[r²SCAN+rVV10] orthorhombic IrMoO4 (Cmmm) (remark: not the ground state): net moment = 0.2 μB/atom